DFT results

According to DFT-LDA, the hexagonal Y<sub>3</sub>RhPd<sub>2</sub>Sn<sub>3</sub> (10-10) surface (No. 189) (19.5-Å-thick slab) has a near-Fermi-level density of states (DOS, window half-width ≈ 0.2 eV) of 0.530 states/eV per atom.
According to HSE, the tetragonal Nb<sub>5</sub>Mo<sub>4</sub>Al (110) surface (No. 123) (6.9-Å-thick slab) has a near-Fermi-level density of states (DOS, window half-width ≈ 0.2 eV) of 0.762 states/eV per atom.
At the r²SCAN level, the tetragonal Au<sub>2</sub>Cu<sub>2</sub>SnBi (100) surface (No. 107) (6.3-Å-thick slab) (remark: doubtful) shows a near-Fermi-level density of states (DOS, window half-width ≈ 0.2 eV) of 0.321 states/eV per atom.
At the GGA-PBEsol level, a (100)-cut slab of Mg<sub>6</sub>AuGa (~7 Å slab cut parallel to {110} of the tetragonal parent structure, with Li occupying the outermost Mg sites) shows a near-Fermi-level density of states (DOS, window half-width ≈ 0.2 eV) of 0.510 states/eV per atom.
At the GGA-PBEsol level, tetragonal Rh<sub>5</sub>Pt<sub>2</sub> (No. 139) shows a near-Fermi-level density of states (DOS, window half-width ≈ 0.2 eV) of 1.448 states/eV per atom.
At the HISS level, a (100)-cut slab of SrIr<sub>2</sub>Si<sub>2</sub> (approximately 8 Å thick, indexed in the ordered unit cell, with Ni on the outermost Ir sites) shows a near-Fermi-level density of states (DOS, window half-width ≈ 0.2 eV) of 0.474 states/eV per atom.
At the r²SCAN level, tetragonal FePtPdNi (No. 119) shows a near-Fermi-level density of states (DOS, window half-width ≈ 0.2 eV) of 0.854 states/eV per atom, a Fermi velocity averaged over the Fermi surface of 2.994 10⁵ m/s, a spin polarization ratio near the Fermi energy of -62.20 % and a largest atomic spin magnetic moment of 3.332 μ_B.
At the r²SCAN level, the trigonal Ir<sub>3</sub>Si<sub>2</sub> (11-20) surface (No. 164) (6.0-Å-thick slab) shows a near-Fermi-level density of states (DOS, window half-width ≈ 0.2 eV) of 0.535 states/eV per atom.
At the MS-B86bl level, the trigonal Ca<sub>3</sub>Mg<sub>4</sub>Y<sub>2</sub> (10-10) surface (No. 164) (9.5-Å-thick slab) shows a near-Fermi-level density of states (DOS, window half-width ≈ 0.2 eV) of 1.105 states/eV per atom.
According to r²SCAN+rVV10, the (10-11) surface of V4Cr (R-3m) (10.3 Å film) has a near-Fermi-level density of states (DOS, window half-width ≈ 0.2 eV) of 1.200 states/eV per atom.
At the GGA-PBEsol level, the tetragonal ZrRhCuSi<sub>2</sub> (100) surface (No. 119) (3.7-Å-thick slab) shows a near-Fermi-level density of states (DOS, window half-width ≈ 0.2 eV) of 0.748 states/eV per atom.
At the GGA-PBEsol level, the tetragonal MnCo<sub>3</sub>Al<sub>4</sub> (110) surface (No. 123) (10.0-Å-thick slab) shows a near-Fermi-level density of states (DOS, window half-width ≈ 0.2 eV) of 0.608 states/eV per atom, a spin polarization ratio near the Fermi energy of -13.34 % and a largest atomic spin magnetic moment of 2.799 μ_B.
According to GGA-PBEsol, the (11-20) surface of W2MoN3 (P-6m2) (7.1 Å film) has a near-Fermi-level density of states (DOS, window half-width ≈ 0.2 eV) of 0.588 states/eV per atom.
At the GGA-PBEsol level, orthorhombic TaW<sub>2</sub>Mo (No. 44) shows a near-Fermi-level density of states (DOS, window half-width ≈ 0.2 eV) of 0.380 states/eV per atom, a Fermi velocity averaged over the Fermi surface of 7.965 10⁵ m/s, an arithmetic mean of the Voigt and Reuss shear moduli of 128.2 GPa, a Hill-averaged Young's modulus of 334.2 GPa, a ν<sub>VRH</sub> of 0.303 and a speed of sound (longitudinal, polycrystalline) of 5.213 km/s.
According to HSE, hexagonal close-packed elemental tin has a near-Fermi-level density of states (DOS, window half-width ≈ 0.2 eV) of 0.453 states/eV per atom and a Fermi velocity averaged over the Fermi surface of 14.00 10⁵ m/s.
At the r²SCAN level, the hexagonal HfTiPd<sub>4</sub>Al<sub>2</sub> (11-20) surface (No. 187) (10.6-Å-thick slab) shows a near-Fermi-level density of states (DOS, window half-width ≈ 0.2 eV) of 0.682 states/eV per atom.
At the HSE level, the tetragonal Mg<sub>7</sub>InSn<sub>2</sub> (100) surface (No. 139) (7.2-Å-thick slab) shows a near-Fermi-level density of states (DOS, window half-width ≈ 0.2 eV) of 0.254 states/eV per atom.
At the vdW-DF-cx level, the trigonal Pt<sub>2</sub>AuAg<sub>3</sub> (0001) surface (No. 164) (7.1-Å-thick slab) shows a near-Fermi-level density of states (DOS, window half-width ≈ 0.2 eV) of 0.411 states/eV per atom.
At the HSE level, tetragonal V<sub>5</sub>Cr<sub>4</sub> (No. 139) shows a near-Fermi-level density of states (DOS, window half-width ≈ 0.2 eV) of 0.694 states/eV per atom.
At the r²SCAN level, the cubic CuAuSn (110) surface (No. 216) (6.4-Å-thick slab) (remark: doubtful) shows a near-Fermi-level density of states (DOS, window half-width ≈ 0.2 eV) of 0.364 states/eV per atom.
At the GGA-PBEsol level, the (10-10) surface of HfNi3Zn2 (P-3m1) (10.8 Å film) shows a near-Fermi-level density of states (DOS, window half-width ≈ 0.2 eV) of 0.600 states/eV per atom.
According to vdW-DF2, orthorhombic CaLa<sub>2</sub>Pt<sub>2</sub>PdSn<sub>3</sub> (No. 38) has a near-Fermi-level density of states (DOS, window half-width ≈ 0.2 eV) of 0.426 states/eV per atom.
At the vdW-DF2 level, the hexagonal ZrCuSn (11-20) surface (No. 187) (4.4-Å-thick slab) shows a near-Fermi-level density of states (DOS, window half-width ≈ 0.2 eV) of 0.833 states/eV per atom.
At the HSE level, the hexagonal HfTiSi (10-10) surface (No. 189) (6.0-Å-thick slab) shows a near-Fermi-level density of states (DOS, window half-width ≈ 0.2 eV) of 0.864 states/eV per atom.